According to r²SCAN, CuPd5 (C2/m, monoclinic) has a states at the Fermi level of 1.17 per eV per atom.

According to r2SCAN+rVV10 shifted to the HSE06 gap, RbBCl4 (P-421c, tetragonal) has an onset of direct absorption at 1 per μm of 7.65 eV, a computed onset above band gap of 0.59 eV, an onset of direct absorption at 10 per μm of 8.21 eV, a direct absorption at 589 nm of 0.00 per μm and an efficiency of an ideal solar cell 0.5 μm thick by direct absorption of 0.0 %.

At the r²SCAN level, Sn3PdIr2Y3 (P-62m, hexagonal) shows a states at Fermi level with spin-orbit coupling of 0.39 per eV per atom.

According to r2SCAN+rVV10, CeBr3Cl (C2/m, monoclinic) has a density of 4.23 g/cm³.

At the r²SCAN level, ScCu2Si (Cmcm) shows an energy of formation of -0.47 eV/atom.

At the r²SCAN level, GaZn4Sc (P6/mmm, hexagonal) shows a volume of 16.0 Å³/atom.

According to r2SCAN+SOC, CsCuCl6 (P-1) has a r2SCAN gap with the coupling of 0.78 eV.

According to r²SCAN, Ca3AgAl8 (R3m) has a states at the Fermi level per eV per atom of its element (Ca 3d) of 0.41, a states at the Fermi level per eV per atom of its element (Ag 4d) of 0.092 and a states at the Fermi level per eV per atom of its element (Al 3p) of 0.39.

At the r2SCAN+rVV10 shifted to the HSE06 gap level, C11H14N2O4S (P21, monoclinic) shows an onset of direct absorption at 1 per μm of 4.23 eV, a computed onset above band gap of 0.18 eV, an onset of direct absorption at 10 per μm of 4.27 eV, a direct absorption at 589 nm of 0.00 per μm and an efficiency of an ideal solar cell 0.5 μm thick by direct absorption of 0.0 %.

According to r²SCAN, SmTb2YN4 (P2/m) has a distance to the next valence band of 0.00 eV.

According to r²SCAN, GaCuNb (Amm2, orthorhombic) has a mean interband ε2 from 800 to 2500 nm of 47.

At the r²SCAN level, Ag4Hf3 (I4/mmm, tetragonal) shows a states at Fermi level with spin-orbit coupling of 0.32 per eV per atom.

At the r2SCAN+rVV10 level, Cs3PbNp3S8 (R-3m) shows a plasma frequency of 0.49 eV, a rms Fermi velocity of 1.00 ×10⁵ m/s, a resistivity times mean free path of 220 ×10⁻¹⁶ Ω m², a lowest plasma frequency of 0.03 eV, a highest plasma frequency of 0.60 eV and a resistivity times mean free path along best axis of 147 ×10⁻¹⁶ Ω m².

At the r2SCAN+SOC level, K2PbSe2O6 (R-3m, rhombohedral) shows a valence spin splitting of 0.00 meV, a valence spin splitting coefficient α of 0.00 eV Å, a conduction spin splitting of 0.00 meV and a conduction spin splitting coefficient α of 0.00 eV Å.

According to HSE06, Fe2OBr2 (Fddd, orthorhombic) has a computed least direct gap of 3.21 eV.

According to r²SCAN, NaFeO2 (Pna21) has a mean spins with what they induce (Fe) of 4.62 μB.

At the r²SCAN level, Ti4Bi2N (I4/mmm) shows a largest spin moment within a sphere of 0.72 μB and a best other order less best altermagnet of -6.0 meV per magnetic atom.

At the r2SCAN+U shifted to the HSE06 gap level, VCd2Tl3F9 (P-3m1, trigonal) shows a computed onset above band gap of 1.46 eV, an onset of direct absorption at 10 per μm of 5.53 eV, a direct absorption at 589 nm of 0.52 per μm and an efficiency of an ideal solar cell 0.5 μm thick by direct absorption of 10.8 %.

At the r2SCAN+rVV10 level, C20H15FN2O2 (P-1) shows an electron mass (at 15° from the normal to the ab plane) of 9.9 m_e and an electron mass (at 13° from a) of 16 m_e.

At the r²SCAN level, KSbO2 (C2/c) shows a shear modulus of 18.4 GPa, a Young's modulus of 46.1 GPa, a Poisson ratio of 0.25, a density of 4.25 g/cm³, a hydrostatic bulk modulus of 23.2 GPa and a universal anisotropy index of 3.4.

According to r²SCAN, MgTeO4 (Cmmm, orthorhombic) has a field gradient Vzz (Mg) of 1.70 ×10²¹ V/m², a field gradient's asymmetry (Mg) of 0.15, a quadrupole coupling size (Mg) of 8.17 MHz, a highest NQR line (Mg) of 2.44 MHz, a field gradient Vzz (Te) of -25.0 ×10²¹ V/m² and a field gradient's asymmetry (Te) of 0.36.

According to HSE06, EuSn2O4H2 (P21, monoclinic) has a computed band gap of 0.49 eV.

At the r2SCAN+rVV10 level, RbTlCu2I4 (I222) shows a nearest neighbours (Cu–I) of 2.43 Å, a nearest neighbours (Tl–I) of 3.49 Å and a nearest neighbours (Rb–I) of 3.59 Å.

According to r2SCAN+rVV10, Pu2Br3F (C2/m) has an energy of formation of -2.24 eV/atom.